Q: What does ωB97M-V give for the gas-phase reaction GeH3(nPr) → GeH4 + propene (remark: not checked against measurements)?
A: The single-step barrier height in enthalpy at 298 K is 335.9 kJ/mol, the one-step free-energy barrier, ΔG‡, at T = 298 K and p = 1 bar is 336 kJ/mol, the one-step free-energy barrier, ΔG‡, at T = 500 K and p = 1 bar is 336 kJ/mol, the one-step free-energy barrier, ΔG‡, at T = 700 K and p = 1 bar is 336 kJ/mol and the STS − S_reactants at 298 K and 1 bar, single step is 0 J/(mol K).